1. c-BN, substitutional O impurity at the N site paired with a B-site vacancy, net charge 0, S = 1 spin state, roughly trigonal (C_3v): HSE net spin on all the B atoms -0.03 electrons, net spin on all the N atoms 2.03 electrons, net spin on all the O atoms 0.00 electrons